First-principles data

We ran r2SCAN on Zn2Sc2O5 (Cc, no. 9) and found that its calculated VBM–CBM gap is 3.30 eV.
When the (31-2) surface of Si2B11P (Cm) is calculated with r2SCAN (remark: may be polar), the E_surf is 2.92 J m-2.